Calculated properties

When w-InN (+0.8% uniaxial strain parallel to [0001]) is calculated with HSEsol, the theoretical smallest direct gap is 0.644 eV. Measurements on unstrained InN (P63mc) find a band gap of 0.7 eV (approximate). When AlTaO4 in Cmmm is calculated with GGA-PBEsol, the theoretical smallest direct gap is 1.810 eV.